DFT results

r²SCAN+rVV10 run on Y8CTe3S3 (R-3m) finished: mean Bader effective charge Q_B of Y = 1.60 e, mean Bader effective charge Q_B of C = -2.49 e, mean Bader effective charge Q_B of Te = -1.54 e, mean Bader effective charge Q_B of S = -1.89 e
DFT (r2SCAN) run on Ca7Sb3O2 (I4/mmm, no. 139) finished: mean Bader effective charge Q_B of Ca = 1.38 e, mean Bader effective charge Q_B of Sb = -2.19 e, mean Bader effective charge Q_B of O = -1.55 e
DFT (r2SCAN) run on Sc4As2SeS (P2/m, no. 10) finished: mean Bader effective charge Q_B of Sc = 1.65 e, mean Bader effective charge Q_B of As = -1.80 e, mean Bader effective charge Q_B of Se = -1.46 e, mean Bader effective charge Q_B of S = -1.54 e
r²SCAN+rVV10 run on LaPSe4 (P21/m) finished: mean Bader effective charge Q_B of La = 1.86 e, mean Bader effective charge Q_B of P = 0.51 e, mean Bader effective charge Q_B of Se = -0.59 e
DFT (r2SCAN) run on MgZnIn2F6 (Fm-3m, no. 225) finished: mean Bader effective charge Q_B of Mg = 1.80 e, mean Bader effective charge Q_B of Zn = 1.52 e, mean Bader effective charge Q_B of In = 0.95 e, mean Bader effective charge Q_B of F = -0.87 e
r²SCAN+rVV10 run on Ni3FeSe8 (C2/m) finished: mean Bader effective charge Q_B of Ni = 0.49 e, mean Bader effective charge Q_B of Fe = 0.81 e, mean Bader effective charge Q_B of Se = -0.28 e
DFT (r2SCAN) run on Ti2Ru3Al (P4/mmm, no. 123) finished: mean Bader effective charge Q_B of Ti = 1.45 e, mean Bader effective charge Q_B of Ru = -1.60 e, mean Bader effective charge Q_B of Al = 1.90 e
DFT (r2SCAN) run on Ti6WAl5 (Cmmm, no. 65) finished: mean Bader effective charge Q_B of Ti = 0.88 e, mean Bader effective charge Q_B of W = -2.12 e, mean Bader effective charge Q_B of Al = -0.64 e
DFT (r2SCAN) run on SrLaRh2O6 (Pmn21, no. 31) finished: mean Bader effective charge Q_B of Sr = 1.62 e, mean Bader effective charge Q_B of La = 2.16 e, mean Bader effective charge Q_B of Rh = 1.47 e, mean Bader effective charge Q_B of O = -1.12 e
r²SCAN+rVV10 run on C12H10O2 (P-1, no. 2) finished: mean Bader effective charge Q_B of C = 0.15 e, mean Bader effective charge Q_B of H = 0.06 e, mean Bader effective charge Q_B of O = -1.22 e
DFT (r2SCAN) run on Ni7Ir3Si4 (C2/m) finished: mean Bader effective charge Q_B of Ni = -0.13 e, mean Bader effective charge Q_B of Ir = -0.74 e, mean Bader effective charge Q_B of Si = 0.78 e
DFT (r2SCAN) run on Pt5Si (C2/m, no. 12) finished: mean Bader effective charge Q_B of Pt = -0.35 e, mean Bader effective charge Q_B of Si = 1.73 e